First-principles data

When Si substituting for Ga (site 3 of 3) in Ga3AlP2As2 in Pm (under +1.6% of biaxial strain in the (001) plane (on the ordered crystal's own axes), 8.33% Si) is calculated with DFT-PBE, the unit-cell parameter a is 5.703 Å, the cell parameter along the b axis is 4.040 Å, the c-axis length is 7.855 Å, the average distance from the dopant site to its 4 nearest neighbors is 2.357 Å and the atomic volume change ΔΩ/Ω0 is -0.567 %.
We ran DFT-PBEsol on a chlorine atom occupying an oxygen lattice site (site 2 of 3) in MgZn5O6 in P31m, trigonal (1 of 18 replaced) and found that its unit-cell parameter a is 5.665 Å, its c-axis length is 5.294 Å, its average distance from the dopant site to its 4 nearest neighbors is 2.396 Å and its atomic volume change ΔΩ/Ω0 is 3.927 %.
When HgZn2SeTe2 in P3m1, trigonal is calculated with DFT-PBEsol, the unit-cell parameter a is 4.285 Å, the c-axis length is 10.60 Å, the density is 6.554 g cm⁻³, the mean nearest-neighbour (NN) spacing is 2.598 Å and the smallest interatomic separation is 2.558 Å.
We ran PBE+D3(BJ) on Fe substituting for Mo in 2H-MoS2 in P63/mmc (under +2.4% of biaxial strain in the (0001) plane, 1 in 8) and found that its unit-cell parameter a is 3.224 Å, its c-axis length is 11.90 Å, its average distance from the dopant site to its 6 nearest neighbors is 2.346 Å and its atomic volume change ΔΩ/Ω0 is -0.594 %.
We ran DFT-PBEsol on a copper atom occupying a platinum lattice site (next to 4 Ni, 4 Pd and 4 Pt) in PdCoPt3Ni3 in P-4m2, tetragonal (doped with 8.33% copper) and found that its unit-cell parameter a is 3.701 Å, its c-axis length is 7.409 Å, its average distance from the dopant site to its 12 nearest neighbors is 2.660 Å and its atomic volume change ΔΩ/Ω0 is -0.934 %.
We ran DFT-PBEsol on a tantalum atom occupying a tungsten lattice site in WMoN2 in Pmc2_1, orthorhombic (doped with 25% tantalum) and found that its unit-cell parameter a is 2.844 Å, its cell parameter along the b axis is 4.935 Å, its c-axis length is 5.691 Å, its average distance from the dopant site to its 6 nearest neighbors is 2.178 Å and its atomic volume change ΔΩ/Ω0 is 0.609 %.
In the lab, SnO (P4/nmm) shows a = 3.796 Å (litharge type (B10)) and a density of 6.45 g/cm³ (tP4). When α-SnO in P4/nmm is calculated with PBE+D3(BJ), the unit-cell parameter a is 3.835 Å, the c-axis length is 4.731 Å, the density is 6.431 g cm⁻³, the mean nearest-neighbour (NN) spacing is 2.241 Å and the mean interlayer d-spacing is 4.731 Å.
When Pb6SSe3Te2 in Pm is calculated with DFT-PBEsol, the unit-cell parameter a is 7.569 Å, the cell parameter along the b axis is 4.365 Å and the c-axis length is 10.69 Å.
We ran DFT-PBE on a sulfur atom occupying a nitrogen lattice site (site 6 of 8) in GeSi5N8 in Pm, monoclinic (1 of 24 replaced) and found that its unit-cell parameter a is 7.685 Å, its cell parameter along the b axis is 3.021 Å, its c-axis length is 7.755 Å, its average distance from the dopant site to its 3 nearest neighbors is 2.142 Å and its atomic volume change ΔΩ/Ω0 is 2.765 %.
We ran DFT-r2SCAN on a tin atom occupying a silicon lattice site (site 1 of 2) in tr6-calcium disilicide (1 of 16 replaced) and found that its unit-cell parameter a is 3.903 Å, its c-axis length is 30.74 Å, its average distance from the dopant site to its 3 nearest neighbors is 2.565 Å and its atomic volume change ΔΩ/Ω0 is 3.086 %.
When Ta substituting for Mo (next to 6 S) in MoSSe in P-6m2 (1 in 8) is calculated with r2SCAN+D3(BJ), the unit-cell parameter a is 3.261 Å, the c-axis length is 12.51 Å, the average distance from the dopant site to its 6 nearest neighbors is 2.444 Å and the atomic volume change ΔΩ/Ω0 is 0.507 %.
Experiment gives CdIn2O4 (Fd-3m) a = 9.167 Å (spinel). We ran DFT-PBE on cubic spinel cadmium indate and found that its unit-cell parameter a is 9.316 Å.
We ran rev-vdW-DF2 on WMoSe2Te2 in P-6m2 and found that its unit-cell parameter a is 3.412 Å and its c-axis length is 13.61 Å.
We ran DFT-PBE on a sheet of NbMoS3Se and found that its unit-cell parameter a is 3.310 Å, its cell parameter along the b axis is 5.731 Å and its out-of-plane distance between the outermost atoms is 3.268 Å.
When InGaAl4N6 in P3m1, trigonal is calculated with DFT-PBE, the unit-cell parameter a is 3.209 Å and the c-axis length is 15.70 Å.
When Rh3Al (phase not stated) is measured, the density is 10.089 g/cm³ (X-ray). We ran DFT-r2SCAN on Rh3Al in P6_3/mmc, hexagonal and found that its unit-cell parameter a is 5.405 Å, its c-axis length is 4.333 Å, its density is 10.17 g cm⁻³, its mean nearest-neighbour (NN) spacing is 2.666 Å and its smallest interatomic separation is 2.666 Å.
When a chlorine atom occupying an oxygen lattice site in yttrium oxide in R-3c, rhombohedral (1 of 18 replaced) is calculated with DFT (LDA), the unit-cell parameter a is 5.756 Å, the c-axis length is 15.13 Å, the average distance from the dopant site to its 4 nearest neighbors is 2.676 Å and the atomic volume change ΔΩ/Ω0 is 3.843 %.
When Ge2Si7C3 in Cm is calculated with DFT-r2SCAN, the unit-cell parameter a is 12.97 Å, the cell parameter along the b axis is 3.466 Å and the c-axis length is 8.565 Å.
We ran DFT-PBEsol on a magnesium atom occupying a scandium lattice site in ScFe2 in Fd-3m, cubic (1 of 8 replaced) and found that its unit-cell parameter a is 6.848 Å, its average distance from the dopant site to its 16 nearest neighbors is 2.862 Å and its atomic volume change ΔΩ/Ω0 is -0.524 %.
When TaNI in P3m1, trigonal is calculated with PBE+D3(BJ), the unit-cell parameter a is 3.315 Å, the c-axis length is 23.92 Å, the density is 9.393 g cm⁻³, the mean nearest-neighbour (NN) spacing is 2.356 Å and the mean interlayer d-spacing is 11.96 Å.
When P substituting for Ge (site 1 of 3) in Ge3Si in P-6m2 (1 in 24) is calculated with DFT-r2SCAN, the unit-cell parameter a is 3.950 Å, the c-axis length is 12.97 Å, the average distance from the dopant site to its 4 nearest neighbors is 2.388 Å and the atomic volume change ΔΩ/Ω0 is -0.590 %.
When CrFeCoZn in F-43m, cubic is calculated with DFT-PBEsol, the unit-cell parameter a is 5.764 Å, the density is 8.053 g cm⁻³, the mean nearest-neighbour (NN) spacing is 2.496 Å and the smallest interatomic separation is 2.496 Å.
We ran DFT-PBE on O substituting for C in rock-salt TaC in Fm-3m (1 in 16) and found that its unit-cell parameter a is 4.482 Å, its average distance from the dopant site to its 6 nearest neighbors is 2.391 Å and its atomic volume change ΔΩ/Ω0 is 0.475 %.
When MnFe2Co in P4mm, tetragonal is calculated with DFT-PBEsol, the unit-cell parameter a is 2.787 Å and the c-axis length is 5.605 Å.
When HfNbO4 in Pmmn is calculated with DFT-PBE, the unit-cell parameter a is 3.574 Å, the cell parameter along the b axis is 3.593 Å, the c-axis length is 10.39 Å, the density is 8.352 g cm⁻³, the mean nearest-neighbour (NN) spacing is 2.050 Å and the smallest interatomic separation is 2.038 Å.
When Ga5P2As2Sb in Cm, monoclinic is calculated with DFT-PBEsol, the unit-cell parameter a is 6.934 Å, the cell parameter along the b axis is 4.003 Å and the c-axis length is 16.54 Å.
When RuRhAl in I4mm, tetragonal is calculated with DFT-PBE, the unit-cell parameter a is 2.885 Å and the c-axis length is 9.937 Å.
When Ba3ZrTi2O9 in P-3m1, trigonal is calculated with DFT-PBEsol, the unit-cell parameter a is 5.726 Å and the c-axis length is 7.021 Å.
When Cu substituting for Ca in Li3CaMnN3 in R-3 (1 in 4) is calculated with DFT-PBE, the unit-cell parameter a is 5.701 Å, the c-axis length is 18.65 Å, the average distance from the dopant site to its 6 nearest neighbors is 2.209 Å and the atomic volume change ΔΩ/Ω0 is 0.113 %.
We ran DFT-PBEsol on Sb substituting for Sn in ZnSnSe2 in Pm (1 in 8) and found that its unit-cell parameter a is 4.006 Å, its cell parameter along the b axis is 4.060 Å, its c-axis length is 6.544 Å, its average distance from the dopant site to its 8 nearest neighbors is 3.253 Å and its atomic volume change ΔΩ/Ω0 is -0.755 %.
When a cadmium atom occupying a silver lattice site (site 3 of 3) in Ag3Cu3Sn2 in Pm, monoclinic (1 of 12 replaced) is calculated with DFT-PBEsol, the unit-cell parameter a is 4.913 Å, the cell parameter along the b axis is 4.429 Å, the c-axis length is 5.976 Å, the average distance from the dopant site to its 12 nearest neighbors is 2.912 Å and the atomic volume change ΔΩ/Ω0 is 0.867 %.
We ran DFT-PBEsol on a zinc atom occupying a gallium lattice site in gallium arsenide in I-4m2, tetragonal (-3% biaxial strain in the (001) plane, 1/16 doping) and found that its unit-cell parameter a is 3.883 Å, its c-axis length is 5.864 Å, its average distance from the dopant site to its 4 nearest neighbors is 2.394 Å and its atomic volume change ΔΩ/Ω0 is -0.155 %.